Task: estimate the r²SCAN+rVV10 result for Al1 Cl3(010) surface (#12).
Answer: surface energy 0.3 J/m²

Task: estimate the r2SCAN result for Gd1 Ni1 O2 (#11).
Answer: calculated band gap 0.8 eV

Task: estimate the r2SCAN result for C4 Ta3 Zr1 (#139).
Answer: shear modulus 222 GPa and Young's modulus 538 GPa

Q: What does r²SCAN+rVV10 give for Cu1 Rh2 Sn2 (#51)?
A: The heat of formation is -0.4 eV per atom.

Q: What does r2SCAN give for NiPdTe (P21/m) (no spin)?
A: The calculated band gap is 0.0 eV.

Q: What does r2SCAN give for Li1 Pt2(100) surface (#227)?
A: The electron work function is 4.9 eV.

Task: estimate the r2SCAN result for Y6Bi17FeO36 (P1) (remark: the magnetic order is undecided).
Answer: magnetization M 0.1 Bohr magnetons per atom

Q: What does the study of doping limits (r²SCAN, against HSE06's band edges) give for Hg4 S6 Si1 (#9)?
A: The n-type doping limit below the CBM is -0.58 eV.